Computed values

r2SCAN meta-GGA predicts that Sb substituting for W in amorphous WSi₂ (mean over sites) (remark: not checked against measurements; a learned potential made the glass; sites were chosen for an easy hop of the host's atom) has an E_m (hop into adjacent W vacancy) of 0.99 eV.

PBEsol on r2SCAN geometries gives Hf substituting for W in amorphous W₅₀Si₂₀N₃₀ (mean over sites) (remark: not checked against measurements; a learned potential made the glass; some hops end in hardly any well; sites were chosen for an easy hop of the host's atom) an E_m (hop into adjacent W vacancy) of 0.83 eV.

PBEsol on r2SCAN geometries gives P substituting for W in amorphous WSi₂ (mean over sites) (remark: not checked against measurements; a learned potential made the glass; sites were chosen for an easy hop of the host's atom) an E_m (hop into adjacent W vacancy) of 0.89 eV.

RPBE on r2SCAN geometries predicts that Si substituting for W in amorphous W₃₉Si₂₃N₃₈ (mean over sites) (remark: not checked against measurements; a learned potential made the glass; sites were chosen for an easy hop of the host's atom) has an E_m (hop into adjacent W vacancy) of 0.58 eV.